Computed values

Within hybrid DFT (HSE06), a regular C–C bond in the near-interface region of SiO2-covered 4H-SiC polar surfaces (structural model 4) (1.1 Å into the 4H-SiC from interface 1, the Si face, (0001), of 4H-SiC against SiO2, at a site bonded to 1 C + 3 Si) (remark: one site in one model; one charge is only metastable; the defect moves or rebonds away from this site; this method missed its lab check; includes rebonding) is found to have an E_vert(+1 → 0) − EV in 4H-SiC of 3.18 eV, a Franck-Condon relaxation energy in charge state 0 after the vertical transition from +1 of 4.07 eV and a configuration-coordinate difference ΔQ between the +1 and 0 charge states of 3.4 amu^½ Å.
an O vacancy near the interface of Al2O3 on 4H-SiC(0001) (4.3 Å into the amorphous Al2O3 from interface 2, the C face, (000-1), of 4H-SiC against Al2O3, at a site bonded to 3 Al) was studied in hybrid DFT (HSE06) (remark: one site in one model; a metastable level; this method missed its lab check; includes rebonding), where its E_vert(+1 → 0) − EV in 4H-SiC equals 2.77 eV, its Franck-Condon relaxation energy in charge state 0 after the vertical transition from +1 equals 1.30 eV, its E_vert(0 → +1) − EV in 4H-SiC equals 0.13 eV, its Franck-Condon relaxation energy in charge state +1 after the vertical transition from 0 equals 1.34 eV and its configuration-coordinate difference ΔQ between the +1 and 0 charge states equals 4.6 amu^½ Å.